DFT results

Q: What does r²SCAN give for orthorhombic Mn$_{4}$Fe$_{3}$Al [No. 71]?
A: The E$_{f}$ is -0.06 eV atom⁻¹.

Task: estimate the r2SCAN+D4 result for Bi3Se2S [P-3m1].
Answer: E$_{f}$ -0.34 eV atom⁻¹

Q: What does B3LYP give for tetragonal Ba$_{3}$Hf$_{2}$O$_{7}$ [No. 139]?
A: The E$_{f}$ is -3.50 eV atom⁻¹.

Task: estimate the r²SCAN result for tetragonal Zr$_{2}$MoIn [No. 123].
Answer: E$_{f}$ -0.28 eV atom⁻¹

Task: estimate the r2SCAN+rVV10 result for monoclinic Pr$_{3}$SbO$_{3}$ [No. 12].
Answer: E$_{f}$ -2.97 eV atom⁻¹

Task: estimate the r²SCAN result for tetragonal Ag$_{2}$GaAlS$_{4}$ [No. 82].
Answer: E$_{f}$ -0.77 eV atom⁻¹

Q: What does r²SCAN give for monoclinic Ba$_{2}$TaN$_{3}$ [No. 15]?
A: The E$_{f}$ is -1.32 eV atom⁻¹.

Task: estimate the r2SCAN+U+rVV10 result for trigonal K$_{3}$NaFe$_{2}$O$_{8}$ [No. 164].
Answer: E$_{f}$ -1.37 eV atom⁻¹